DFT results

In–O bond cleavage in the indium silicate cluster model [In(OH)3–OSi(OH)3]⁻ by aqueous H3PO4, with 3 extra explicit water molecules and 1 M etchant, route where the new group first attaches to the metal
functional: ωB97M-V/SMD//B3LYP-D4
remark: this method missed its lab check; includes the metal's uptake of water; the metal may hold too few waters; forms with a further bridge, which can be much lower, were left out
relative Gibbs energy of the pre-reactive complex (25 °C, separated reactants as zero): -52.3 kJ mol⁻¹
G_rel of the 1st intermediate (intact bond, new metal-bound group other than H2O, T = 25 °C, referenced to separated reactants): -70.4 kJ mol⁻¹
ΔG‡(TS2, H transfer) measured from the separated reactants at 25 °C: -51.0 kJ mol⁻¹
Gibbs energy of the 2nd intermediate with respect to the infinitely separated reactants at 25 °C (bond retained, new group other than water coordinated to the metal): -56.1 kJ mol⁻¹
free energy of the third transition state (In-O bond breaking) with respect to the isolated reactants at 25 °C: -33.0 kJ mol⁻¹
product-complex free energy at 25 °C, referenced to the free reactants: -43.9 kJ mol⁻¹

aqueous Ta-O scission with H2SO4 as the etching species (TaO(OH)2-OTaO(OH)2 cluster for Ta2O5), 3 additional explicit water molecules, 1 M preassociated etchant, incoming ligand binds to the metal first
functional: PBE0-D3(BJ)/SMD//B3LYP-D4
remark: this method missed its lab check; includes the metal's uptake of water; the metal may hold too few waters; forms with a further bridge, which can be much lower, were left out
relative Gibbs energy of the pre-reactive complex (25 °C, separated reactants as zero): -85.1 kJ mol⁻¹
ΔG at 25 °C from the separated reactants to the first transition state (Ta–O bond formation with hydrogen transfer): -71.4 kJ mol⁻¹
G_rel of the 1st intermediate (intact bond, new metal-bound group other than H2O, T = 25 °C, referenced to separated reactants): -113.3 kJ mol⁻¹
ΔG‡(TS2, H transfer) measured from the separated reactants at 25 °C: -78.6 kJ mol⁻¹
Gibbs energy of the 2nd intermediate with respect to the infinitely separated reactants at 25 °C (bond retained, new group other than water coordinated to the metal): -81.4 kJ mol⁻¹
G_rel of intermediate 3 (bond intact, new non-H2O ligand on metal, zero at separated reactants, 25 °C): -61.5 kJ mol⁻¹

oxidative attack of peracetic acid on the Si–Ge bond of SiH2(GeH3)–GeH3 (a cluster mimicking SiGe) in aqueous medium, single-step oxidation in 1 M etchant, 3 extra water molecules treated explicitly
functional: ωB97M-V/SMD//B3LYP-D4
remark: this method missed its lab check
relative Gibbs energy of the pre-reactive complex (25 °C, separated reactants as zero): 21.6 kJ mol⁻¹
Gibbs energy of the transition state relative to the separated reactants (Si-O forms, Ge-O forms, Si-Ge breaks, O-O breaks and H transfer, 25 °C): 118.4 kJ/mol
product-complex free energy at 25 °C, referenced to the free reactants: -404.8 kJ mol⁻¹

Si–N bond cleavage in Si(NH2)3-NHSiH3 (a silicon nitride cluster model) by HF2⁻ with NH4⁺ in aqueous solution, 3 additional explicit water molecules, 1 M preassociated etchant, associative pathway
functional: PBE0-D3(BJ)/SMD//B3LYP-D4
remark: this method missed its lab check
relative Gibbs energy of the pre-reactive complex (25 °C, separated reactants as zero): 1.8 kJ mol⁻¹
Gibbs free energy of the first transition state (Si-F bond formation) relative to the separated reactants at 25 °C: 20.9 kJ mol⁻¹
G(first intermediate, adduct) − G(separated reactants) at 25 °C: -36.3 kJ mol⁻¹
Gibbs energy ΔG of the 2nd intermediate (addition complex) relative to the infinitely separated reactants at 25 °C: -9.1 kJ mol⁻¹
Gibbs free energy of TS3 (H transfer) relative to the separated reactants at 25 °C: 3.7 kJ mol⁻¹
Gibbs free energy of the third intermediate (adduct) relative to the separated reactants at 25 °C: 3.9 kJ mol⁻¹

the aqueous cleavage of the Si-F bond of Si(SiH3)3-F (a cluster model of silicon after a halogen's etch) by NH3, 3 further explicit waters, etchant at 1 mol/L, associative path
functional: ωB97M-V/C-PCM//B3LYP-D4
remark: this method missed its lab check
relative Gibbs energy of the pre-reactive complex (25 °C, separated reactants as zero): 25.6 kJ mol⁻¹
Gibbs free energy of the first transition state (Si-N bond formation) relative to the separated reactants at 25 °C: 54.2 kJ mol⁻¹
G_rel of the intermediate (adduct, 25 °C, separated reactants as reference): 33.9 kJ mol⁻¹
ΔG‡(TS2) with respect to the separated reactants for Si–F bond scission at 25 °C: 80.6 kJ mol⁻¹
product-complex free energy at 25 °C, referenced to the free reactants: 69.8 kJ mol⁻¹

Si–C hydrolysis (cluster: Si(NH2)3-CH2SiH3, model for: SiCN, reagent and solvent: water), +3 explicit H2O, pure H2O, associative
functional: ωB97M-V/C-PCM//B3LYP-D4
remark: this method missed its lab check
relative Gibbs energy of the pre-reactive complex (25 °C, separated reactants as zero): 20.1 kJ mol⁻¹
Gibbs free energy of the first transition state (Si-O bond formation) relative to the separated reactants at 25 °C: 78.6 kJ mol⁻¹
G(first intermediate, adduct) − G(separated reactants) at 25 °C: 5.6 kJ mol⁻¹
ΔG‡ of TS2 measured from the separated reactants at 25 °C (Si–O formation with 2 H transfers): 97.7 kJ mol⁻¹
Gibbs energy ΔG of the 2nd intermediate (addition complex) relative to the infinitely separated reactants at 25 °C: 24.3 kJ mol⁻¹
Gibbs energy of the third transition state relative to the separated reactants (Si-C breaks and H transfer, 25 °C): 115.8 kJ/mol

aqueous oxidation of the Si-Si bond of Si(OH)-Si at a corner of a ten-atom cage cut from silicon and capped with H, as on a (111) face (a cluster model of silicon) by peracetic acid, microsolvated by 3 additional H2O, c(etchant) = 1 mol/L, oxidation in multiple steps
functional: LC-ωPBE-D3(BJ)/SMD//B3LYP-D4
remark: this method missed its lab check
relative Gibbs energy of the pre-reactive complex (25 °C, separated reactants as zero): 14.2 kJ mol⁻¹
first transition-state Gibbs energy referenced to infinitely separated reactants (silicon–oxygen bond formation and 2 hydrogen transfers, 25 °C): 75.5 kJ mol⁻¹
G_rel of the intermediate (adduct, 25 °C, separated reactants as reference): 79.5 kJ mol⁻¹
relative Gibbs energy of TS2 at 25 °C (forming Si–O, breaking Si–Si and O–O, separated reactants = 0): 110.2 kJ mol⁻¹
product-complex free energy at 25 °C, referenced to the free reactants: -479.0 kJ mol⁻¹

aqueous Ge-Sn scission with HF as the etching species (GeH2(OH)-SnH3 cluster for GeSn), 3 added explicit waters, c(etchant) = 1 mol/L, along the associative path
functional: ωB97M-V/SMD//B3LYP-D4
remark: this method missed its lab check
relative Gibbs energy of the pre-reactive complex (25 °C, separated reactants as zero): 16.9 kJ mol⁻¹
first transition-state Gibbs energy referenced to infinitely separated reactants (germanium–fluorine bond formation and 4 hydrogen transfers, 25 °C): 65.2 kJ mol⁻¹
G(first intermediate, adduct) − G(separated reactants) at 25 °C: 7.2 kJ mol⁻¹
G_rel of transition state 2 (H transfer and Ge–Sn bond rupture, 25 °C, zero at the isolated reactants): 108.4 kJ mol⁻¹
G_rel of intermediate 2 after bond scission and attachment of a new group to the center (25 °C, reference: separated reactants): 105.9 kJ mol⁻¹
Gibbs free energy of TS3 (H transfer) relative to the separated reactants at 25 °C: 114.6 kJ mol⁻¹

Si-Si cleavage step in aqueous HF2⁻ etching of the silicon beneath the native oxide (modeled with the Si(OSiH3)2(SiH3)-SiH3 cluster), 3 added explicit waters, c(etchant) = 1 mol/L, along the associative path
functional: LC-ωPBE-D3(BJ)/SMD//B3LYP-D4
remark: this method missed its lab check
relative Gibbs energy of the pre-reactive complex (25 °C, separated reactants as zero): 33.8 kJ mol⁻¹
Gibbs free energy of the first transition state (Si-F bond formation) relative to the separated reactants at 25 °C: 46.2 kJ mol⁻¹
G(first intermediate, adduct) − G(separated reactants) at 25 °C: 42.8 kJ mol⁻¹
free energy of the second transition state (Si–Si bond breaking) with respect to the isolated reactants at 25 °C: 78.7 kJ mol⁻¹
G_rel of intermediate 2 after bond scission and attachment of a new group to the center (25 °C, reference: separated reactants): 64.6 kJ mol⁻¹
Gibbs free energy change at 25 °C from the separated reactants to the third transition state (2 H transfers): 74.0 kJ mol⁻¹

the aqueous cleavage of the Si-N bond of SiH(NH2)2-NHSiH3 (a cluster model of hydrogen-rich nitride or polysilazane) by F⁻, 3 further explicit waters, etchant at 1 mol/L, associative path
functional: LC-ωPBE-D3(BJ)/SMD//B3LYP-D4
remark: this method missed its lab check
relative Gibbs energy of the pre-reactive complex (25 °C, separated reactants as zero): 29.0 kJ mol⁻¹
Gibbs free energy of the first transition state (Si-F bond formation) relative to the separated reactants at 25 °C: 56.5 kJ mol⁻¹
G(first intermediate, adduct) − G(separated reactants) at 25 °C: 42.8 kJ mol⁻¹
ΔG‡(TS2, H transfer) measured from the separated reactants at 25 °C: 67.0 kJ mol⁻¹
Gibbs energy ΔG of the 2nd intermediate (addition complex) relative to the infinitely separated reactants at 25 °C: 67.6 kJ mol⁻¹
free energy of the third transition state (Si-N bond breaking) with respect to the isolated reactants at 25 °C: 78.0 kJ mol⁻¹

aqueous cleavage of the B-O bond of [B(OH)3-OSiH3]⁻ (a cluster model of borosilicate glass) by water, 3 further explicit waters, in pure water, dissociative path
functional: ωB97M-V/SMD//B3LYP-D4
remark: this method missed its lab check
relative Gibbs energy of the pre-reactive complex (25 °C, separated reactants as zero): 4.2 kJ mol⁻¹
Gibbs energy of the first transition state relative to the separated reactants (B-O breaks, 25 °C): 39.4 kJ/mol
ΔG of INT relative to isolated reactants at 25 °C (bond broken, vacated site empty): 9.0 kJ mol⁻¹
Gibbs free energy of TS2 (B–O bond formation) relative to the separated reactants at 25 °C: 41.7 kJ mol⁻¹
product-complex free energy at 25 °C, referenced to the free reactants: 16.0 kJ mol⁻¹

OH⁻-induced splitting of Sn(OH)3-OSn(OH)3 (SnO2 model cluster) at its Sn–O bond under aqueous conditions, extra explicit H2O: 2, etchant: 1 mol/L, reaction type: hydrolysis
functional: r2SCAN-D4/SMD//B3LYP-D4
remark: this method missed its lab check; includes the metal's uptake of water; the metal may hold too few waters; forms with a further bridge, which can be much lower, were left out
relative Gibbs energy of the pre-reactive complex (25 °C, separated reactants as zero): -144.2 kJ mol⁻¹
ΔG(separated reactants → TS) at 25 °C for Sn–O rupture: -99.0 kJ mol⁻¹
product-complex free energy at 25 °C, referenced to the free reactants: -110.2 kJ mol⁻¹